First-principles data

With r²SCAN, we obtain for migration of the In interstitial in WSi2 (tungsten disilicide) (space group I4/mmm) a m_In, lowest-energy state of 0.0 Bohr magnetons, a relaxation volume Ω_rel of the lowest-energy state of 27.9 Å3, a nearest indium-silicon separation in the lowest-energy state of 2.58 Å and a nearest indium-tungsten separation in the lowest-energy state of 2.69 Å.